{"formula": "CoHf3", "sg": "#63", "xc": "HSE06", "electronic density of states near the Fermi level (within about 0.4 eV) [states/eV per atom]": 0.821}
{"formula": "YMn4Al8", "sg": "I4/mmm", "case": "Fe substituting for Mn, 25% Fe", "xc": "LAK", "electronic density of states near the Fermi level (within about 0.4 eV) [states/eV per atom]": 0.439, "spin polarisation of the electronic states near the Fermi level [%]": -32.00, "net spin magnetic moment per cell [Bohr magnetons]": 9.974, "largest single-site spin moment (m_max) [Bohr magnetons]": 3.142}
{"formula": "Au3BaSi", "sg": "#107", "case": "platinum at the gold position (Pt_Au) (9-fold site), substituted fraction x = 1/15", "xc": "r2SCAN+SOC", "electronic density of states near the Fermi level (within about 0.4 eV) [states/eV per atom]": 0.398}
{"formula": "Sc2SbSe", "sg": "#166", "case": "bismuth at the scandium position (Bi_Sc), substituted fraction x = 1/14", "xc": "N12", "electronic density of states near the Fermi level (within about 0.4 eV) [states/eV per atom]": 0.525}
{"formula": "A15 Mo3Ge", "sg": "Pm-3n", "case": "Y substituting for Mo, 1 in 24", "xc": "PBEsol", "electronic density of states near the Fermi level (within about 0.4 eV) [states/eV per atom]": 0.497}
{"formula": "AlY3O", "sg": "#221", "case": "lanthanum at the yttrium position (La_Y), substituted fraction x = 1/24", "xc": "r2SCAN", "electronic density of states near the Fermi level (within about 0.4 eV) [states/eV per atom]": 0.561}
{"formula": "AlNb5", "sg": "#12", "xc": "LDA", "electronic density of states near the Fermi level (within about 0.4 eV) [states/eV per atom]": 0.956}
{"formula": "Ir3Ca5O12", "sg": "#189", "xc": "rev-vdW-DF2", "electronic density of states near the Fermi level (within about 0.4 eV) [states/eV per atom]": 0.542}